Simulation summary

## InPt6Ti (space group P4/mmm)
DFT-r2SCAN results
a: 3.969 Å
c-axis length: 7.946 Å

## Pb3Se4Sn2Te (space group Cm), point defect V_Pb⁰ (site 3 of 3), 30-atom cell, from the pure elements
PET-MAD-S 1.6 (machine-learned potential) results
formation energy E_f: 1.12 eV

## CGaZr2 (space group R3m), point defect In_Ga, 1 in 7
r2SCAN+SOC results
DOS within ~0.4 eV of EF: 0.366 states/eV per atom

## (100) Mo6Nb3W surface (space group P21/m), 15.0 Å film
DFT-PBEsol results
DOS within ~0.2 eV of EF: 0.714 states/eV per atom

## HgSe2Sn (space group R3m), 2D form, 1 layer
SevenNet-0+D3(BJ) (machine-learned potential) results
cleavage energy Ecl: 0.40 J m⁻²

## (010) La3Pd2Sn4 surface (space group C2/m), 7.0 Å film
PET-OMat-S (machine-learned potential) results
surface energy σ: 0.85 J m⁻²

## Sc4Zn (space group I4/mmm), point defect Cd_Zn, 1 in 5
MACE-MPA-0 (machine-learned potential) results
substitution energy: 0.27 eV

## Al4In2PSb5 (space group P1), point defect V_Al⁰ (site 4 of 4), 24-atom cell
DFT-HSE06 results
remark: doubtful: the run may have ended in a false, metastable or unconverged electronic or spin state
calculated widest gap in the density of states around EF: 0.448 eV

## V3FeMn2Ge2N2 (space group Fmm2)
DFT-PBEsol results
remark: doubtful
DOS within ~0.4 eV of EF: 0.840 states/eV per atom
spin polarisation near the Fermi level: -1.37 %
maximum site-projected spin moment: 1.875 μ_B
energy relative to the composition-weighted average of Fe2MnGeN and V2MnGeN in their I4/mcm forms: -3.592 meV/atom

## (101) Cu2PS4 surface (space group I-42m), 13.8 Å film
MACE-MPA-0 (machine-learned potential) results
surface energy σ: 0.17 J m⁻²

## LaPdSn (space group P31m)
HSE12s results
DOS within ~0.4 eV of EF: 0.299 states/eV per atom

## NiO6PtSr3 (space group R-3c)
DFT-HSE06 results
calculated widest gap in the density of states around EF: 4.203 eV
calculated electronic gap between occupied and empty levels: 4.203 eV
maximum site-projected spin moment: 1.740 μ_B

## IrSr2Zn7 (space group P-4m2), point defect V_Zn⁰ (site 3 of 5), 30-atom cell, from the pure elements
DFT-r2SCAN results
formation energy E_f: 1.14 eV

## Zn2Al7 (space group P-31m)
MACE-MPA-0 (machine-learned potential) results
softest optical mode frequency at q = 0 (negative if unstable): 83.41 cm⁻¹

## In4Al3Sb7 (space group Imm2), Cd substituting for In (site 2 of 2), 1 in 8
DFT-r2SCAN results
substitution energy: 0.68 eV

## AgCo2Ni (space group P4/mmm), point defect Fe_Ni, 1 in 8
MACE-MPA-0 (machine-learned potential) results
substitution energy: 0.01 eV